Relaxed structures from a DFT study of Al on Hf's site next to N on O's site in HfO2 (Pca21); on the O site with 3 Hf at a mean 2.10 Å

They can include metastable forms, forms that only their symmetry keeps from distorting, and reference structures, such as a clean host or a free molecule. Many lattices were held, and may come from another functional. Learned potentials proposed many of the starting structures, and made any amorphous part.

A supercell with the defect (1 Al, 47 Hf, 1 N and 95 O atoms, charge +3, net moment 1 μB), relaxed in HSE06:
144
Lattice="-5.2461 -10.0602 5.0588 -5.2461 5.0301 -10.1176 5.2461 -5.0301 -10.1176" pbc="T T T"
Hf -0.165 -1.17 -17.722
O -1.403 -4.832 -16.438
O -1.427 0.218 -16.447
O -0.693 -2.152 -15.915
Hf -2.444 -6.187 -15.168
Hf 0.133 -3.84 -15.167
Hf -2.422 -1.199 -15.182
O -3.851 -5.226 -13.919
O -1.23 -4.842 -13.902
O -3.907 -0.264 -13.944
O -1.238 0.189 -13.919
O -1.913 -7.209 -13.363
O 0.693 -2.843 -13.354
O -1.915 -2.17 -13.363
O -4.553 -7.892 -13.343
O -4.556 -2.907 -13.313
Hf -2.746 1.128 -12.661
Hf -2.798 -8.892 -12.638
Hf -5.432 -6.201 -12.638
Hf -0.198 -6.209 -12.616
Hf -2.796 -3.87 -12.646
Hf 2.424 -3.795 -12.609
Hf -0.171 -1.168 -12.641
O -4.038 -10.258 -11.389
O -1.41 -9.905 -11.387
O -4.021 -5.235 -11.373
O 1.203 -5.208 -11.376
O -1.409 -4.833 -11.368
O 3.827 -4.841 -11.389
O -4.016 -0.168 -11.397
O -1.409 0.204 -11.39
O -3.381 2.224 -10.982
O -3.355 -7.892 -10.83
O -6.05 -7.209 -10.841
O -0.723 -7.215 -10.831
O -3.312 -2.852 -10.832
O 1.913 -2.857 -10.796
O -5.943 -2.153 -10.775
O -0.685 -2.132 -10.799
Hf -2.464 -11.243 -10.116
Hf -5.079 -8.88 -10.123
Hf 0.174 -8.909 -10.132
Hf -2.463 -6.207 -10.109
Hf 2.781 -6.229 -10.134
Hf 0.154 -3.852 -10.11
Hf -5.023 -3.838 -10.102
Hf -2.45 -1.176 -10.101
Hf -5.072 1.174 -10.12
Hf -7.597 -6.049 -10.04
O -3.864 -10.254 -8.876
O -1.223 -9.876 -8.873
O 1.396 -5.229 -8.876
O -1.214 -4.849 -8.855
O 4.002 -4.836 -8.865
O -6.458 0.195 -8.86
O -1.211 0.235 -8.87
O -3.833 -5.218 -8.842
O -6.445 -4.808 -8.833
O -3.819 -0.174 -8.847
O -1.932 -12.194 -8.287
O -4.539 -7.891 -8.311
O 0.715 -7.901 -8.32
O -7.139 -7.196 -8.296
O -1.908 -7.204 -8.281
O 3.341 -7.203 -8.33
O -4.498 -2.843 -8.295
O -1.849 -2.172 -8.288
O -7.171 -2.149 -8.281
O -4.503 2.176 -8.329
O 0.708 -2.876 -8.227
Hf 2.454 -3.92 -7.651
Hf -0.104 -1.091 -7.748
Hf -0.165 -11.207 -7.586
Hf -2.8 -8.909 -7.617
Hf 2.457 -8.896 -7.587
Hf -5.405 -6.204 -7.564
Hf -0.171 -6.228 -7.649
Hf -2.768 -3.855 -7.581
Hf -5.421 -1.17 -7.588
Hf -2.795 1.168 -7.558
Hf -8.052 -3.811 -7.54
O 1.254 -5.247 -6.361
O -4.012 -10.245 -6.342
O 1.224 -10.244 -6.327
O -1.378 -9.814 -6.326
O -9.305 -5.176 -6.309
O -4.025 -5.195 -6.311
O -1.384 -4.86 -6.317
O -6.667 -4.842 -6.321
O -4.061 -0.173 -6.304
O -1.365 -0.151 -6.294
O -0.714 -12.214 -5.78
O -3.307 -7.897 -5.798
O 1.932 -7.908 -5.763
O -5.949 -7.186 -5.771
O -8.582 -2.842 -5.759
O -3.207 -2.847 -5.776
O -5.928 -2.169 -5.78
O -3.315 2.126 -5.758
O -0.601 -7.043 -5.64
O 1.749 -2.762 -5.521
Hf -2.423 -11.218 -5.07
Hf -5.06 -8.857 -5.09
Hf -7.713 -6.201 -5.068
Al 0.019 -4.838 -5.1
Hf 0.171 -13.883 -5.028
Hf 0.188 -8.879 -5.037
Hf -2.518 -6.225 -5.029
Hf -5.074 -3.848 -5.046
Hf -2.618 -1.128 -4.943
N 0.642 -3.012 -4.837
O -3.848 -10.243 -3.828
O -1.228 -9.887 -3.793
O -9.092 -5.212 -3.799
O -3.84 -5.204 -3.785
O -1.203 -4.927 -3.792
O -6.452 -4.839 -3.801
O -3.89 -0.144 -3.757
O -1.261 0.226 -3.789
O 0.792 -2.738 -3.524
O -4.528 -7.893 -3.272
O -7.177 -7.215 -3.276
O -4.48 -2.804 -3.297
O -1.834 -2.187 -3.319
O -1.948 -12.236 -3.227
O -1.938 -7.221 -3.213
Hf -2.793 -8.886 -2.52
Hf -0.183 -6.26 -2.465
Hf -5.435 -6.219 -2.537
Hf -2.767 -3.862 -2.543
Hf -0.22 -1.064 -2.493
O -4.022 -10.314 -1.267
O -1.362 -9.816 -1.256
O -4.034 -5.241 -1.275
O -1.408 -4.844 -1.266
O -5.998 -7.298 -0.78
O -3.339 -2.863 -0.763
O -0.721 -2.185 -0.78
O -3.328 -7.924 -0.702
Hf -5.059 -8.897 0.019
Hf -2.46 -6.204 0.011
O -3.847 -10.22 1.29
O -3.842 -5.216 1.257
O -4.556 -7.875 1.799
